First-principles data

Calculations on a pair made of an O monovacancy and a H interstitial defect (V_O–H_i) in hafnon (hafnium(IV) silicate) (charge -2, spin 1/2, about C1 symmetry, nucleus: Si with 4 O at 1.58 to 1.64 Å, 3.23 Å from the atom with the most spin) with HSE06 (remark: the isotropic part lacks core polarization) yield a weakest principal silicon-29 hyperfine coupling of -12.7 MHz, a median-magnitude eigenvalue of A(²⁹Si) of -13.1 MHz and a largest-magnitude principal value of the ²⁹Si hyperfine tensor of -15.9 MHz. Calculations on the Si–O bond-breaking reaction in the etching of SiO2 by aqueous HF2⁻ with NH4⁺, modeled by the Si(OH)2F-OSi(OH)3 cluster (3 more waters included explicitly, 1 mol dm⁻³ etchant with its components already associated, proceeds associatively) with ωB97M-V/SMD//B3LYP-D4 (remark: this method missed its lab check) yield a Gibbs energy change ΔG for forming the prereaction complex from the separated reactants at 25 °C of 12.1 kJ/mol, a free energy of the Si–F bond-forming transition state TS1 relative to the isolated reactants at 25 °C of 25.7 kJ/mol, a ΔG for forming the first intermediate, an adduct, from the separate reactants at 25 °C of 10.7 kJ/mol, a Gibbs energy ΔG of the 2nd intermediate (addition complex) relative to the infinitely separated reactants at 25 °C of 39.0 kJ/mol, a Gibbs free energy of TS3 (Si-O bond cleavage) relative to the separated reactants at 25 °C of 41.6 kJ/mol and a G(product complex) − G(separated reactants) at 25 °C of -12.3 kJ/mol. Calculations on ion-pair production in the gas phase (e + LuH2 → LuH⁺ + H⁻ + e) with ωB97M-V//ωB97X-D3(BJ) (remark: not checked against measurements) yield a thermodynamic threshold (T = 0 K) of 8.25 eV. With HSE06, we obtain for an O atom (bonded to 2 Si at 1.63 to 1.64 Å with an angle of 141°; 1.6 Å from the defect's centre; 0.5 Å into the Si from the interface) at a Si vacancy (charge +1; spin moment 1 μB; 1.0 Å into the Si from the interface) in a stack of SiO2 on Si(110) (remark: one small model of the interface; atoms move off their sites) a ground-state IAO charge of O of -0.92 e. Calculations on a single Mo adatom on Mo(211) with transition-state theory on r2SCAN+rVV10 (remark: this method missed its lab check on barriers; the slab's magnetism may be an artefact; the prefactor is assumed, and may be tenfold off) yield a rate per path of the adatom exchange mechanism with a surface-layer atom at 25 °C of 2.3e-09 s⁻¹, a rate per path of the adatom exchange mechanism with a surface-layer atom at 100 °C of 4.1e-05 s⁻¹, a rate per path of the adatom exchange mechanism with a surface-layer atom at 250 °C of 2.8 s⁻¹ and a rate per path of the adatom exchange mechanism with a surface-layer atom at 400 °C of 1300 s⁻¹. Calculations on gaseous PtH2 (name: platinum dihydride) with PBE0-D3(BJ)//ωB97X-D3(BJ) (remark: not checked against measurements) yield a vertical ionisation energy (VIE) of 9.13 eV, an adiabatic ionization energy (AIE) of 9.12 eV, a vertical electron affinity (VEA) of 0.52 eV, an adiabatic electron affinity of 0.90 eV and a vertical detachment energy of the anion of 1.97 eV. With RPBE//rev-vdW-DF2, we obtain for the reaction CCHCHCC* → CHCC* + CHC* on Al/Co-terminated CoAl(110) an activation energy from the adsorbed reactant of 1.89 eV. With LDA, we obtain for wurtzite ZnO with Ca on 8.33% of the cation sites ((0001) film at -3% biaxial strain, one quasi-random Zn44Ca4O48 cell) (remark: the same calculation in r2SCAN+rVV10 missed its lab check) a basal-plane high-frequency permittivity ε_∞,11, 3 ∥ c of 4.70 and a high-frequency dielectric constant parallel to the c axis of 4.90. With LC-ωPBE-D3(BJ)/SMD//B3LYP-D4, we obtain for the reaction of H3PO4 with Hf(OH)3–OHf(OH)3 (model compound for HfO2) that cleaves the Hf–O linkage in aqueous solution (extra explicit waters: 3, etchant: 1 M, path: new group binds to the metal first) (remark: this method missed its lab check; the change with temperature is unreliable; a lower path may exist; the metal has fewer neighbors than in many solids, so may react far more easily than its film; the metal may hold too few waters; ωB97M-V's barriers on metals are below measured ones; forms with a further bridge, which can be much lower, were left out) a log10 of the pseudo-first-order Eyring rate constant per bond in s⁻¹ at 80 °C and 1 mol/L etchant of 5.4 and a log10 of the pseudo-first-order Eyring rate constant per bond in s⁻¹ at 160 °C and 1 mol/L etchant of 6.9. Calculations on the reaction Ti(N(CH3)2)(NH3)(Cp)* → Ti(N(CH3)2)(NH2)(Cp)* + H* on N/Ti-terminated TiN(100) with RPBE//rev-vdW-DF2 (remark: this method puts whole depositions too far uphill) yield an energy change of the surface reaction, each species adsorbed on its own of -0.76 eV. With r2SCAN on HSE06 geometries, we obtain for a pair made of a Zn monovacancy and a H interstitial defect (V_Zn–H_i) in wurtzite zinc monoxide (No. 186) (charge +1, spin 1, about Cs symmetry, nucleus: O with 3 Zn at 1.93 Å and 1 H at 2.20 Å, 3.34 Å from the atom with the most spin) a ¹⁷O NQCC of 1.58 MHz and a spin density integrated over the atom's Voronoi cell of 0.097 electrons. With ωB97X-D3(BJ), we obtain for gaseous SiMe2(NH2)2 (name: diaminodimethylsilane) a Hirshfeld atomic charge of Si of 0.43 e, a Hirshfeld partial charge on each Me ligand of -0.10 e and a Hirshfeld q(NH2) per ligand of -0.11 e.